{"compound": "tetragonal Ag1 Hf1 Mg1 Sc1", "space_group": "P4mm, No. 99", "method": "r2SCAN meta-GGA", "plasma frequency [eV]": 3.97, "rms Fermi velocity [×10⁵ m/s]": 4.18, "resistivity times mean free path [×10⁻¹⁶ Ω m²]": 14.2, "lowest plasma frequency [eV]": 3.00, "highest plasma frequency [eV]": 4.38, "resistivity times mean free path along best axis [×10⁻¹⁶ Ω m²]": 11.6}
{"compound": "Ti3Ni4P4", "space_group": "Immm", "method": "r2SCAN meta-GGA", "nearest neighbours (Ni–P) [Å]": 2.18, "nearest neighbours (Ti–P) [Å]": 2.56}
{"compound": "Sc3VFe8", "space_group": "R3m", "method": "r2SCAN meta-GGA", "states at the Fermi level per eV per atom of its element (Sc 3d)": 0.28, "states at the Fermi level per eV per atom of its element (V 3d)": 0.50, "states at the Fermi level per eV per atom of its element (Fe 3d)": 0.42}
{"compound": "YAg2Al3", "space_group": "P6/mmm", "method": "r2SCAN meta-GGA", "unscreened plasma energy of free electrons [eV]": 4.39, "least unscreened plasma energy over polarisations [eV]": 4.11, "lowest plasmon [eV]": 12.81, "sunlight absorbed by an opaque piece [%]": 42, "daylight through a 10 nm film [%]": 15, "width of hyperbolic range [eV]": 0.00}